Task: estimate the GGA-PBE result for a nanosheet of Cl₂Pb.
Answer: lattice constant a 4.375 Å, mean distance to the nearest neighbour 2.937 Å, height between the outermost atoms 2.998 Å and mean distance from Cl to its 3 nearest neighbours 2.937 Å

Q: What does LDA give for a neutral Ni vacancy (site 1 of 2) in CoNi4Si10 (space group Immm) (30-atom cell)?
A: The density of states within about 0.4 eV of the Fermi level is 0.284 states/eV per atom.

Task: estimate the LDA result for Co substituting for Ru in hcp Ru (space group P63/mmc) (4.17% Co).
Answer: net spin moment of the cell 0.004 μB and largest spin moment on one atom 0.003 μB

Task: estimate the LDA result for V_Mg⁰ in Al₂MgO₆Si (space group P3̄m1, no. 164) (40-atom cell, chemical potentials of the pure elements) (remark: doubtful: it includes the strain energy of another functional's geometry).
Answer: formation energy 9.8 eV